According to r2SCAN+rVV10, CHF3 adsorbed on AlN(0001), with NH2 on three in four of the top Al atoms and NH3 on the rest (coverage 1.00 per nm², intact) (remark: the slab has an unscreened polarization field) has a closest-contact distance between adsorbate H and surface N atoms not bonded to each other of 2.49 angstrom, a largest Δd(C-F) on adsorption of 0.010 angstrom and a largest Δd(C-H) on adsorption of 0.003 angstrom.